Calculated properties

With r2SCAN+rVV10, we obtain for Bi14Mo5O36 (space group C2, #5) a net moment of 0.00 μB per atom. With r2SCAN, we obtain for NaSrNbVO6 (space group P21) a net moment of 0.00 μB per atom. With r2SCAN+U, we obtain for Mn3Fe8O16 (space group Ama2, #40) a net moment of 0.48 μB per atom. Calculations on Cu2MnWTe5 (space group C2, #5) with r2SCAN+rVV10 (remark: the magnetic order is undecided) yield a net moment of 0.40 μB per atom. Calculations on Ga2Nb3S6 (space group R32) with r2SCAN+rVV10 yield a net moment of 0.00 μB per atom. With r2SCAN, we obtain for SrCaS2 (space group Fd-3m, #227) a net moment of 0.00 μB per atom. With r2SCAN, we obtain for Li2Mg3VMo6N12 (space group P-31m, #162) (remark: the magnetic order is undecided) a net moment of 0.04 μB per atom. With r2SCAN, we obtain for BaScF (space group C2/c, #15) (remark: the magnetic order is undecided) a net moment of 0.28 μB per atom. Calculations on Fe2Co2B (space group P4/nmm) with r2SCAN yield a net moment of 1.50 μB per atom. Calculations on Na2CoAlO4 (space group Imma, #74) with r2SCAN yield a net moment of 0.00 μB per atom. Calculations on SiTe2Se2 (space group P21, #4) with r2SCAN+rVV10 yield a net moment of 0.00 μB per atom. With r2SCAN, we obtain for AlF (space group P1, #1) a net moment of 0.00 μB per atom. With r2SCAN+rVV10, we obtain for In2SbTe5 (space group P-3m1) a net moment of 0.00 μB per atom. Calculations on VTlH (space group P4/nmm) with r2SCAN yield a net moment of 0.00 μB per atom. With r2SCAN, we obtain for CrS (space group Cmcm, #63) (remark: the magnetic order is undecided) a net moment of 0.00 μB per atom. Calculations on Ti2GeO3 (space group Pmc21, #26) with r2SCAN+U yield a net moment of 0.00 μB per atom. Calculations on CaMnTiN3 (space group C2/c, #15) with r2SCAN yield a net moment of 0.00 μB per atom. With r2SCAN, we obtain for InRhVO6 (space group Cmcm, #63) (remark: the magnetic order is undecided) a net moment of 0.04 μB per atom. With r2SCAN+rVV10, we obtain for TiSbTe4 (space group P2/c) a net moment of 0.00 μB per atom. With r2SCAN, we obtain for CuGa3O5 (space group P4/nmm, #129) a net moment of 0.00 μB per atom. Calculations on AsSe2 (space group P-1, #2) with r2SCAN+rVV10 yield a net moment of 0.00 μB per atom. Calculations on TiMnCo4Ge2 (space group I41/amd, #141) with r2SCAN yield a net moment of 0.88 μB per atom. Experiment gives Co2Mn0.5Ti0.5Ge (alloy, Fm-3m) a saturation moment per atom of 0.85 μB (low temperature compared to Tc, SQUID magnetometry). With r2SCAN, we obtain for NbGe5 (space group I4/mcm, #140) a net moment of 0.00 μB per atom. Calculations on Ni3NbO6 (space group P-1, #2) with r2SCAN+U yield a net moment of 0.05 μB per atom.